DFT results

Formula	Space group	System	Method	Remark	Result
the gas-phase dissociative ionization e⁻ + MnMe(CO)2 → MnMe(CO) + CO⁺ + 2 e⁻	-	-	PBE0-D3(BJ)//ωB97X-D3(BJ)	not checked against measurements; a structure keeps a stray imaginary mode	thermochemical threshold at 0 K 14.66 eV
dissociation of SiHClI into SiHCl and I in the gas phase	-	-	ωB97M-V//ωB97X-D3(BJ)	not checked against measurements	dissociation energy at 0 K 1.71 eV
hexagonal LaPdAs	P6₃/mmc	r2SCAN-relaxed structure	PBEsol	-	average Fermi velocity 3.25 ×10⁵ m/s
gas-phase reaction SnMe3(OtBu) → SnMe3 + OtBu	-	-	PBE0-D3(BJ)	not checked against measurements	bond dissociation enthalpy (BDE) at 298 K 330.3 kJ mol⁻¹; molar reaction entropy Δ_rS_m at 298 K and 1 bar 180 J/(mol K)
bare cubic TaN(100), distorted	-	surface Ta atom (bonded to 5 N, and to Xe of the adsorbate; 0.7 Å below the adsorbate-free surface's top heavy atom) beside reacted XeF2 (split into Xe (on Ta) and 2 × F (on Ta)), coverage 0.65 per nm²	r2SCAN+rVV10	the thin slab distorts; the surface is metastable, as it has a lower form; other products may be lower	smallest bond length d(Ta–N) 2.15 Å; maximum bond distance r_max(Ta–N) 2.32 Å; bond length between surface Ta and adsorbate Xe 3.16 Å
amorphous In-Zn mixed oxide with a molar In-to-Zn ratio of 1:3	-	Zn atom (bonded to 4 O at 1.91 to 2.06 Å) (the higher in coupling of 2 such), defect-free, melt-quenched sample 4	HSE06 on r2SCAN geometries	such values missed their lab check; a learned potential made the glass	⁶⁷Zn quadrupolar coupling constant C_Q 18.6 MHz
reaction of adsorbed HI with adsorbed F to form adsorbed HF and adsorbed I on tungsten (110)	-	-	harmonic transition-state theory on RPBE//rev-vdW-DF2	-	base-10 logarithm of the per-site forward rate constant in s⁻¹ at 200 °C and unit coverages 11.2; base-10 logarithm of the per-site forward rate constant in s⁻¹ at 300 °C and unit coverages 11.5; base-10 logarithm of the per-site forward rate constant in s⁻¹ at 400 °C and unit coverages 11.7; log10 of the site-normalized backward rate constant in s⁻¹ at unit coverages, 300 °C 3.5
gas-phase reaction AlEt3(OMe2) → AlEt3 + Me2O	-	-	a collision-limit estimate on ωB97M(2)//PBE0-D3(BJ)	not checked against measurements	upper limit of log10 k∞ (k∞ in s⁻¹) at 200 °C 8.9; upper limit of log10 k∞ (k∞ in s⁻¹) at 300 °C 10.4; upper limit of log10 k∞ (k∞ in s⁻¹) at 400 °C 11.5
the gas-phase dissociative electron attachment e⁻ + AlF(OH) → Al(OH) + F⁻	-	-	CCSD(T)//ωB97X-D3(BJ)	not checked against measurements	thermochemical threshold at 0 K 1.28 eV
single N atom on GaN(0001) whose outermost Ga atoms carry OH (75%) and H₂O (25%)	-	coverage 0.95 per nm², reacted: NOH2 (with H2O from the surface, on Ga)	HSE06-D3//r2SCAN+rVV10	not checked against measurements; the slab has an unscreened polarization field; the surface is metastable, as it has a lower form; other products may be lower	energy change on reactive adsorption of the gas-phase molecule (negative if exothermic) -2.27 eV
low quartz (silica)	-	B_Si-Cuᵢ associate, charge 0, C1 symmetry, local vibrational mode: the highest of 4, mostly of atoms other than the defect's B, in a phonon gap	RPBE at r2SCAN's lattice	its lab check passed, but had no case like this	harmonic wavenumber 984 cm-1
gaseous MoOCl(NEtMe)⁻	-	doublet, anion of: chloro(ethylmethylamido)oxomolybdenum	ωB97X-D3(BJ)	-	Mo–O separation 1.679 Å; Mo–Cl separation 2.363 Å; Mo–N separation 2.002 Å; angle between the Mo–Cl and Mo–N bonds 115 degrees; angle between the Mo–Cl and Mo–O bonds 121 degrees; angle between the Mo–N and Mo–O bonds 124 degrees
a 3-atom Al cluster on bare Si(100), with buckled dimers (p(2×2))	-	lowest flat-lying form	r2SCAN+rVV10	-	minimum Al–Al distance within the cluster 2.72 Å; d_min to surface Si 2.49 Å; Q_Bader of the cluster 3.06 e; sum of the Hirshfeld spin moments of the cluster atoms 0.2 μB; binding energy of the cluster to the surface, relative to the free cluster in the same frozen geometry (positive if bound) 8.45 eV
clean (101̄0) surface of AlN	-	F atom (bonded to Si; one of 2 alike) of intact adsorbed SiF4, θ = 1.08 nm⁻²	r2SCAN ΔSCF on r2SCAN+rVV10 geometries	not checked against measurements; at best metastable, as a reacted form is lower; less sure, as electrons probably drifted into a level that the hole pulls down	F 1s binding energy minus that of F bonded to Si in gaseous SiF₄ -0.55 eV; F 1s final-state shift (screening part only) vs. Si-bonded F in SiF₄(g) -1.62 eV
a-In–Ga–Zn–O with cation ratio In:Ga:Zn = 2:1:1	-	In atom (with a share of the trapped electrons; neighbours O at 2.17 and 2.23 Å; nearest metal Ga at 3.01 Å; 3.64 Å from the defect) at an O vacancy holding one H (charge -1; as H on metal; the missing O was bonded to 1 In and 2 Ga; nearest metals Ga at 1.8 Å, In at 2.1 Å, Ga at 2.7 Å, In at 3.2 Å and Zn at 3.3 Å)	HSE06 ΔSCF on r2SCAN geometries	not checked against measurements; a learned potential made the glass; it may ionize in a larger cell; metals trap two of the electrons, and in HSE06 such forms are almost never as stable as charge +1; includes a lasting rearrangement of the glass; without the cell's charged background, about 0.2 eV higher per unit of positive charge	XPS chemical shift ΔE_b of the In 3d level relative to its mean in the defect-free film -0.94 eV
bilayer of WSSe (S-W-Se from the bottom) on WSe2 sliding from AbA BaB to AbA CbC stacking	-	bottom-up stacking notation, uppercase anions, strained into a commensurate 1×1 cell	r2SCAN+rVV10	not checked against measurements	lattice constant 3.268 Å; WSe₂ layer biaxial strain -1.06 %; biaxial strain of the WSSe (S-W-Se from the bottom) layer 0.97 %; magnitude of the electrostatic potential step across a lone WSSe layer on this lattice 0.706 V; change in electrostatic potential difference across the slab (vacuum above minus vacuum below) -12.0 mV; switchable 2D polarization (half the absolute change in out-of-plane dipole moment per unit area) 0.053 pC/m